DFT results

Ti on Al's site near the interface of amorphous Al2O3 on amorphous InGaZnO4, 0.5 Å into the amorphous Al2O3 from interface 2, at a site bonded to 4 O
functional: r²SCAN
remark: one site in one model; shallow levels aren't counted
charge state stable throughout the band gap of amorphous InGaZnO$_4$: 1 e

near-interface W_Ga in an a-HfO$_2$/a-InGaZnO$_4$ stack, distance from interface 1 into the amorphous InGaZnO$_4$: 1.4 Å
functional: HISS
remark: one site in one model; shallow levels aren't counted; includes a wider rearrangement of the stack
charge state stable throughout the band gap of amorphous InGaZnO$_4$: 3 e

regular Ga atom (as a self-trapping site) near the interface of amorphous SiO2 on amorphous InGaZnO4, at a depth of 5.4 Å in amorphous InGaZnO$_4$ from interface 1, 4-fold coordinated by O
functional: HSE
remark: one site in one model; shallow levels aren't counted
charge state stable throughout the band gap of amorphous InGaZnO$_4$: 0.00 e